Bi3(TeO6)(BO3) (P63) / hybrid DFT (HSE06) / calculated band gap: 4.11 eV